First-principles data

Compound	Symmetry	Functional	Remark	Result
BaNi(SeO$_4$)$_2$	R$\bar{3}$	r2SCAN+U	-	frequency of the highest phonon mode 913 cm⁻¹; highest Γ-point LO phonon wavenumber 904 cm⁻¹; centroid of the phonon DOS 381 cm⁻¹; Debye temperature from the mean lattice vibrational frequency 730 K; widest phononic band gap 338 cm⁻¹; zero-point energy correction 70.8 meV/atom
Ba$_3$Co(CN)$_3$	P6$_3$/m	r²SCAN	-	frequency of the highest phonon mode 1755 cm⁻¹; centroid of the phonon DOS 415 cm⁻¹; Debye temperature from the mean lattice vibrational frequency 796 K; widest phononic band gap 1041 cm⁻¹; zero-point energy correction 77.1 meV/atom; specific heat c$_v$ at 298 K 0.340 J/g·K
orthorhombic perovskite TbFeO$_3$	-	r2SCAN+U	-	frequency of the highest phonon mode 655 cm⁻¹; centroid of the phonon DOS 328 cm⁻¹; Debye temperature from the mean lattice vibrational frequency 630 K; widest phononic band gap 39 cm⁻¹; zero-point energy correction 61.1 meV/atom; specific heat c$_v$ at 298 K 0.377 J/g·K
YbAl$_2$S$_4$	Cccm	r²SCAN	-	frequency of the highest phonon mode 527 cm⁻¹; centroid of the phonon DOS 248 cm⁻¹; Debye temperature from the mean lattice vibrational frequency 476 K; widest phononic band gap 17 cm⁻¹; zero-point energy correction 46.1 meV/atom; specific heat c$_v$ at 298 K 0.425 J/g·K
AgOF$_2$	C2	r2SCAN+rVV10	may be too low, without LO-TO splitting	frequency of the highest phonon mode 1590 cm⁻¹
KPaAs$_2$	R$\bar{3}$m	r2SCAN+rVV10	-	frequency of the highest phonon mode 222 cm⁻¹; highest Γ-point LO phonon wavenumber 222 cm⁻¹; centroid of the phonon DOS 129 cm⁻¹; Debye temperature from the mean lattice vibrational frequency 248 K; widest phononic band gap 0 cm⁻¹; zero-point energy correction 24.0 meV/atom
Fe$_3$Co$_4$Ge$_2$	P$\bar{3}$m1	r²SCAN	-	frequency of the highest phonon mode 298 cm⁻¹; centroid of the phonon DOS 210 cm⁻¹; Debye temperature from the mean lattice vibrational frequency 403 K; widest phononic band gap 0 cm⁻¹; zero-point energy correction 39.0 meV/atom; specific heat c$_v$ at 298 K 0.374 J/g·K
KFeBr3	Pnma	r2SCAN+U+rVV10	-	frequency of the highest phonon mode 242 cm⁻¹; highest Γ-point LO phonon wavenumber 242 cm⁻¹; centroid of the phonon DOS 113 cm⁻¹; Debye temperature from the mean lattice vibrational frequency 217 K; widest phononic band gap 21 cm⁻¹; zero-point energy correction 21.0 meV/atom
IrAsS	Pca2$_1$	r²SCAN	-	frequency of the highest phonon mode 399 cm⁻¹; centroid of the phonon DOS 249 cm⁻¹; Debye temperature from the mean lattice vibrational frequency 478 K; widest phononic band gap 17 cm⁻¹; zero-point energy correction 46.4 meV/atom; specific heat c$_v$ at 298 K 0.219 J/g·K
Ba$_2$CuIrO$_6$	I4/m	r²SCAN	-	frequency of the highest phonon mode 710 cm⁻¹; centroid of the phonon DOS 282 cm⁻¹; Debye temperature from the mean lattice vibrational frequency 542 K; widest phononic band gap 67 cm⁻¹; zero-point energy correction 52.5 meV/atom; specific heat c$_v$ at 298 K 0.332 J/g·K
Hf(AsO$_4$)F	C2/m	r²SCAN	-	frequency of the highest phonon mode 1056 cm⁻¹; highest Γ-point LO phonon wavenumber 1056 cm⁻¹; centroid of the phonon DOS 393 cm⁻¹; Debye temperature from the mean lattice vibrational frequency 753 K; widest phononic band gap 164 cm⁻¹; zero-point energy correction 73.0 meV/atom
YP$_3$O$_9$	Cc	r²SCAN	-	frequency of the highest phonon mode 1327 cm⁻¹; highest Γ-point LO phonon wavenumber 1327 cm⁻¹; centroid of the phonon DOS 524 cm⁻¹; Debye temperature from the mean lattice vibrational frequency 1006 K; widest phononic band gap 152 cm⁻¹; zero-point energy correction 97.5 meV/atom